Calculated properties

crystal & symmetry & theory & mean plasma frequency [eV] \\
\hline
Zr3Au2Al & Fd-3m & r²SCAN, from the Fermi surface & 1.84 \\
C2 N3 Ti8 & C2/m, #12 & r²SCAN, from the Fermi surface & 2.87 \\
Bi2 Hg1 & P-3m1, #164 & r²SCAN, from the Fermi surface & 3.71 \\
Ba2 Bi3 In2 & C2/m, #12 & r²SCAN, from the Fermi surface & 1.69 \\
L12 AgAu3 & - & r²SCAN, from the Fermi surface & 8.53 \\
L12 niobium trialuminide & - & r²SCAN, from the Fermi surface & 5.74 \\
CaHf4Se8 & R-3m & r²SCAN, from the Fermi surface & 3.09 \\
BaSrGa4 & P6/mmm & r²SCAN, from the Fermi surface & 3.31 \\
Pt1 Sr1 Zn1 & Pnma, #62 & r²SCAN, from the Fermi surface & 4.12 \\
Ba1 K3 Nb4 O12 & Im-3m, #229 & r²SCAN, from the Fermi surface & 2.87 \\
Ru4 Si1 Ti3 & R-3m, #166 & r²SCAN, from the Fermi surface & 0.62 \\
Al3 Au1 Ta2 & P6_3/mmc, #194 & PBEsol, from the Fermi surface & 2.63 \\
BaPt3Si & P4mm & r²SCAN, from the Fermi surface & 3.42 \\
Bi3 Se4 & R-3m, #166 & r²SCAN+rVV10, from the Fermi surface & 3.10 \\
N3 Sc4 Si1 & P6_3/mmc, #194 & r²SCAN, from the Fermi surface & 3.35 \\
Mo2 N1 Zr1 & P4/nmm, #129 & r²SCAN, from the Fermi surface & 4.15 \\